Computed values

r2SCAN+rVV10 gives P213 RhSi(100) on I41/a HfGeO4(001) (remark: this method failed a lab check: work of separation) a work of interfacial separation of 1.16 J/m².

HSE06 with spin–orbit coupling gives the In₀.₄₃₇₅Ga₀.₅₆₂₅As₀.₆₈₇₅Sb₀.₃₁₂₅/In₀.₄₃₇₅Al₀.₅Ga₀.₀₆₂₅As₀.₁₈₇₅Sb₀.₈₁₂₅ heterojunction on a (001) GaSb substrate an electron barrier from the first layer into the second layer of 0.877 eV, a hole barrier from the first layer into the second layer of -0.0455 eV, a calculated Eg(first layer) of 0.163 eV and a calculated Eg(second layer) of 0.994 eV.

r2SCAN+rVV10 with HSE06 band edges gives the TmN(100)/tetragonal BaTiO₃(110) interface (remark: 4f levels left out) a hole barrier from the film into the substrate of 3.01 eV and an electron barrier from the substrate into the film of 0.665 eV.

HSE06 with spin–orbit coupling predicts that the AlAs₀.₆₈₇₅P₀.₃₁₂₅/In₀.₃₇₅Ga₀.₆₂₅P heterojunction on a (001) In₀.₃₁₂₅Al₀.₆₈₇₅P substrate has an electron barrier from the first layer into the second layer of 0.278 eV, a hole barrier from the first layer into the second layer of -0.219 eV, a calculated Eg(first layer) of 2.01 eV and a calculated Eg(second layer) of 2.06 eV.

r2SCAN+rVV10 gives P63/mmc Zn(0001) on Fm-3m Na2S(111), fit 3 a d_min (film–substrate) of 2.65 Å and an interfacial dipole energy of 2.23 eV.

r2SCAN+rVV10 predicts that a Nb(110)/Y₂Si₂O₇(110) junction (remark: this method failed a lab check: work of separation) has a work of interfacial separation of 1.40 J/m².

r2SCAN+rVV10 predicts that a Ba₄Sb₂O(001)/RbSmSe₂(0001) junction has a work of interfacial separation of 0.214 J/m², a d_min (film–substrate) of 3.58 Å and an interfacial dipole energy of 0.824 eV.

r2SCAN+rVV10 with HSE06 band edges predicts that the Pb(110)/ZrSiO₄(110) interface (remark: this method failed a lab check: a barrier's change between two metals on one substrate) has a Schottky barrier height for electrons of 1.49 eV and a Schottky barrier height for holes of 5.00 eV.

r2SCAN+rVV10 with HSE06 band edges predicts that the LaTaO₄(100)/CuInSe₂(110) interface has a hole barrier from the film into the substrate of -3.40 eV and an electron barrier from the substrate into the film of 0.860 eV.

r2SCAN+rVV10 with HSE06 band edges predicts that the BaBr₂(100)/InP(110) interface has a hole barrier from the film into the substrate of -2.28 eV and an electron barrier from the substrate into the film of 1.53 eV.

r2SCAN+rVV10 with HSE06 band edges predicts that the PdCu₃(110)/Bi₁₂SiO₂₀(110) interface (remark: this method failed a lab check: a barrier's change between two metals on one substrate) has a Schottky barrier height for electrons of 1.08 eV and a Schottky barrier height for holes of 2.29 eV.

r2SCAN+rVV10 predicts that a Nb(110)/hexagonal BN(0001) junction has a d_min (film–substrate) of 2.31 Å and an interfacial dipole energy of 1.43 eV.

DFT (r2SCAN) predicts that the (110) surface of Pt2Mo-type VNi₂ (#71) (non-spin-polarized) has an electron work function of 4.95 eV.

r2SCAN+rVV10 gives a BaNbO₃(111)/hexagonal La(0001) junction a work of interfacial separation of 2.34 J/m², a d_min (film–substrate) of 2.56 Å and a contact potential difference Φ(film) − Φ(substrate) of 0.768 eV.

DFT (r2SCAN) predicts that the a-HfO₂/4H-SiC insulator-semiconductor interface (remark: a learned potential made the glass) has a density of the insulating layer of 8.91 g cm⁻³ and an ε∞ of the gate dielectric of 4.13.

HSE06 with spin–orbit coupling predicts that the In₀.₁₈₇₅Al₀.₈₁₂₅As₀.₉₃₇₅Sb₀.₀₆₂₅/In₀.₆₈₇₅Al₀.₁₂₅Ga₀.₁₈₇₅As heterojunction on a (001) InP substrate has an electron barrier from the first layer into the second layer of -0.733 eV, a hole barrier from the first layer into the second layer of -0.216 eV, a calculated Eg(first layer) of 1.66 eV and a calculated Eg(second layer) of 0.708 eV.

r2SCAN+rVV10 predicts that a NbTe₄(100)/Ni₃C(101̄4) junction, fit 2 has a work of interfacial separation of 2.19 J/m², a d_min (film–substrate) of 2.41 Å and a contact potential difference Φ(film) − Φ(substrate) of 0.455 eV.

r2SCAN+rVV10 with HSE06 band edges predicts that the HfO₂(010) (Pbca)/YNbO₄(010) interface has a hole barrier from the film into the substrate of 0.409 eV and an electron barrier from the substrate into the film of 1.23 eV.

r2SCAN with HSE06 band edges predicts that the PtSi/Ge(111) metal-semiconductor junction has a Schottky barrier height for electrons of 0.424 eV and a Schottky barrier height for holes of 0.229 eV.

r2SCAN+rVV10 predicts that a Mo₅Si₃(101)/Sr₃SiO₅(110) junction (remark: this method failed a lab check: work of separation) has a work of interfacial separation of 1.57 J/m².

r2SCAN with HSE06 band edges gives Ca on AlSb(110) (remark: this method failed a lab check: a barrier's change between two contacts on one III–V crystal; this method failed a lab check: a barrier's change between two nitrides or other such compounds on Si or Ge) a Schottky barrier height for electrons of 0.632 eV and a Schottky barrier height for holes of 0.939 eV.

HSE06 with spin–orbit coupling gives the In₀.₂₅Ga₀.₇₅As/In₀.₃₇₅Al₀.₄₃₇₅Ga₀.₁₈₇₅As₀.₇₅P₀.₂₅ heterojunction on a (001) In₀.₂₅Al₀.₇₅As substrate an electron barrier from the first layer into the second layer of 0.469 eV, a hole barrier from the first layer into the second layer of 0.340 eV, a calculated Eg(first layer) of 0.860 eV and a calculated Eg(second layer) of 1.67 eV.

r2SCAN+rVV10 gives the GeI₂/PtS₂ vdW heterojunction an interfacial binding energy (Eb) of 12.3 meV/Å^2, an interlayer distance d of 3.58 Å and an interface dipole potential step of -0.125 eV.

r2SCAN+rVV10 with HSE06 band edges gives Pnma PtSi(101) on Fm-3m GeTe(111) (remark: this method failed a lab check: a barrier's change between two metals on one substrate) a Schottky barrier height for electrons of 0.331 eV and a Schottky barrier height for holes of -0.0496 eV.